Compound & Space group & System & Functional & Result \\
\hline
Rb2PdF3Br (110) surface & Amm2, orthorhombic & 7.2 Å film & r2SCAN & mean distance to the nearest neighbour 2.228 Å; distance between the film's outermost nuclei 6.810 Å; shortest distance between two atoms 1.964 Å \\
FePt3 intermetallic & P4/mmm, tetragonal & Na_Fe, 1 in 8 & r2SCAN+rVV10 & density of states within about 0.4 eV of the Fermi level 0.700 states/eV per atom; spin polarisation near the Fermi level -0.45 %; net spin moment of the cell 5.145 μB; largest spin moment on one atom 3.618 μB \\